{"compound": "AsSb", "space_group": "C2/m", "method": "SevenNet-0 (machine-learned potential)", "shear modulus (Hill average) [GPa]": 13.51, "Young's modulus (Hill average) [GPa]": 35.05, "Poisson's ratio (Hill average)": 0.297, "longitudinal speed of sound in a polycrystal [km/s]": 2.795, "transverse speed of sound in a polycrystal [km/s]": 1.502, "elastic Debye temperature [K]": 165.9}
{"compound": "Pb2HgBa4", "space_group": "R-3m", "method": "GGA-PBEsol", "shear modulus (Hill average) [GPa]": 13.54, "Young's modulus (Hill average) [GPa]": 34.04, "elastic constant C11 [GPa]": 42.67, "elastic constant C12 [GPa]": 15.44, "elastic constant C13 [GPa]": 13.44, "elastic constant C33 [GPa]": 40.35}